| Compound | Symmetry | Case | Theory | Remark | Calculated band gap [eV] |
|---|---|---|---|---|---|
| antimony tribromide | Pnma | - | r2SCAN+rVV10 | - | 3.26 |
| I1 Nd1 O5 | C2/c | start: r²SCAN | GW (G₀W₀@r2SCAN) | 4f levels left out | 3.75 |
| beta-MgPd3 | Pm-3m | - | DFT-r2SCAN | - | 0.00 |
| Cd1 Ru1 Te4 | P2/m | - | DFT-HSE06 | - | 0.00 |